formula, symmetry, expt., method, shear modulus [GPa], modulus of elasticity [GPa]
NbV3Cr4Al4, P4mm, -, r²SCAN, 92, 221
BaLaFe3O7 (barium lanthanum iron oxide), "P21, No. 4", -, r²SCAN+U, 36, 97
Hg2Ti4N3 (mercury titanium nitride), "R-3m, No. 166", -, r²SCAN, 83.5, 215
Mn3AlN, Pm-3m, -, r²SCAN, 86, 212
V3Mn5NiGa3, I-4m2, -, r²SCAN, 61, 153
LiMg2NiO4 (lithium magnesium nickel oxide), "C2/m, No. 12", -, r²SCAN+U, 111, 269
In4AsS3, I4/mmm, -, r²SCAN, 29, 77
MnLiSi2B12, "Pnma, No. 62", -, r²SCAN, 137, 326
V2Fe2CoZnO10, "Pmn21, No. 31", -, r²SCAN, 41, 111
NiSO4, Pnma, -, r²SCAN+U, 53, 134
TiFe3As4, Pm, -, r²SCAN, 65, 156
Zr9CoPd9Pb8Bi, P31m, -, r²SCAN, 48, 127
LaCoO3 (lanthanum cobaltite), "P21/m, No. 11", LaCoO3 (R-3c): Young's modulus 83 GPa (ceramic), r²SCAN+U, 80, 207
Sn2Sb2Te5, "P-3m1, No. 164", -, r²SCAN+rVV10, 24, 59
WMn3Al4Si4 (tungsten manganese aluminum silicide), "P4/mmm, No. 123", -, r²SCAN, 138, 324
TiHfScMgO6, "R3, No. 146", -, r²SCAN, 84, 218
Pr3Lu3CrSbTe, Pnnm, -, r²SCAN, 22, 58
KBa3PbBi intermetallic, "Pmc21, No. 26", -, r²SCAN+rVV10, 7.2, 18.5
C14 Laves phase Ni2U, -, -, r²SCAN, 59, 156
Fe2O(SO4)2·8H2O, "P-1, No. 2", -, r²SCAN+U+rVV10, 11, 29
Co4Pd6Pt4Be intermetallic, "I4/mmm, No. 139", -, GGA-PBEsol, 92, 244
ThMn2Ge2 (thorium manganese germanide), "I4/mmm, No. 139", -, r²SCAN, 64, 158
InVO4 (indium vanadate), "P-1, No. 2", -, r²SCAN, 40, 105
K2Mn2O3 (potassium manganese oxide), "P21/c, No. 14", -, r²SCAN+U, 25, 66
chalcopyrite BeCN2, -, -, r²SCAN, 308.1, 706
Cu3ZnFe8O16 (copper zinc iron oxide), "P1, No. 1", -, r²SCAN+U, 58, 157
IrTaO4 (iridium tantalum oxide), "I41md, No. 109", -, r²SCAN, 88, 236
Mn2CuAl3 intermetallic, "P4/mmm, No. 123", -, r²SCAN, 75, 183
YNb3O6 (yttrium niobium oxide), "P-62m, No. 189", -, r²SCAN, 102, 256
VCo3Be2 intermetallic, "Pmma, No. 51", -, r²SCAN, 129, 318
CuCdO2 (copper cadmium oxide), "I4/mcm, No. 140", -, r²SCAN+U, 34, 93
Ba2Ge (barium germanide), "Pnma, No. 62", -, r²SCAN, 12, 32